Formula	System	Theory	Remark	Interaction energy (0.7 Å apart) [eV]	Interaction energy (0.8 Å apart) [eV]	Interaction energy (0.9 Å apart) [eV]	Interaction energy (1 Å apart) [eV]	Interaction energy (1.1 Å apart) [eV]	Interaction energy (1.2 Å apart) [eV]
an isolated pair of neutral Mn and I atoms	lowest electronic state found, relative to the separate atoms	scalar-relativistic ωB97M-V	not checked against measurements	650.9	405.9	262.1	170.6	110.5	73.26
pair of neutral F and Ti atoms in vacuum	pair energy minus the sum of the isolated-atom energies, lowest state found	scalar-relativistic r²SCAN	not checked against measurements; r2SCAN's free Ti atom has a configuration that isn't the lowest in CCSD(T)	136.2	78.05	46.20	27.17	14.72	6.319